Computed values

| formula | symmetry | system | method | remark | initial-state O 1s core-level shift ΔE_B with respect to the perfect crystal for the atom at 1.5 Å from the defect centre [eV] | initial-state O 1s core-level shift ΔE_B with respect to the perfect crystal for the atom at 2.1 Å from the defect centre [eV] | initial-state O 1s core-level shift ΔE_B with respect to the perfect crystal for the atom at 2.3 Å from the defect centre [eV] | initial-state O 1s core-level shift ΔE_B with respect to the perfect crystal for the atom at 2.8 Å from the defect centre [eV] | initial-state ΔE_B(O 1s), defective minus perfect crystal, for a single atom 3.0 Å from the defect centre (lower signed value of 2 site types there) [eV] | initial-state chemical shift of the oxygen 1s binding energy, referenced to the perfect lattice, for the atom with the higher value of 2 distinct kinds lying 3.0 Å from the centre of the defect [eV] |
|---|---|---|---|---|---|---|---|---|---|---|
| monoclinic HfO₂ | P2₁/c, No. 14 | defect pair of C replacing O and a Li interstitial defect (C_O–Liᵢ), charge +1, on the O site with 4 Hf at 2.14 to 2.25 Å | r²SCAN | such values missed their lab check | 1.76 | 0.15 | 0.26 | 0.30 | 0.25 | 0.35 |